[DFT (PBE)] Co₄HoB [P6/mmm]: lattice constant a = 4.993 Å, lattice constant c = 6.817 Å [expt.: a = 4.978 Å (CeCo4B type, 298 K)]
[DFT (PBEsol)] SnSi₅Ge₆ [Cm], +0.5% uniaxial strain along [010]: lattice constant a = 13.22 Å, lattice constant b = 4.010 Å, lattice constant c = 11.28 Å, density = 4.266 g/cm³, mean distance to the nearest neighbour = 2.415 Å, shortest distance from Si to its first shell of neighbours = 2.376 Å